Calculated properties

| Formula | Space group | Case | Theory | DOS within ~0.4 eV of EF [states/eV per atom] |
|---|---|---|---|---|
| ZrCuSiAs | P4/nmm | neutral Va_{Zr}, 32-site supercell | PBEsol | 0.275 |
| MgIrAl2 | Fm-3m | - | RPBE | 0.239 |